Simulation summary

(-111)-oriented β-ZrF4 surface, top Zr atom (originally bonded to 6 F) carrying 1 Me2amd (the surface has 1 F fewer; Me2amd = N,N'-dimethylacetamidinate), 1.80 nm² surface cell
functional: r2SCAN+rVV10
Bader net atomic charge (NAC) of Zr: 2.77 e
combined Bader charge of the ligands: -0.40 e
outward displacement Δz of the zirconium atom: 0.09 angstrom
shortest surface bond of the Zr atom: 2.04 angstrom
residual coordination number of the Zr atom to the surface: 5

amorphous 1:3:6 indium-gallium-zinc oxide, O atom (bonded to 1 In, 1 Ga and 2 Zn at 1.86 to 2.36 Å), no defects, quench #4
functional: HSE06 on r2SCAN geometries
remark: such values missed their lab check; a learned potential made the glass; the sign means little, as η is near 1
C_Q (e²qQ/h) of ¹⁷O: 1.87 MHz